Compound & Space group & Case & Functional & Remark & Atomic volume [Å³ per atom] \\
\hline
cubic CuAu$_{3}$I$_{4}$ & No. 215 & - & r2SCAN & - & 32 \\
tetragonal YBaCuFeO$_{5}$ & No. 99 & ε_[001] = +1%, uniaxial & PBEsol & not the ground state & 12 \\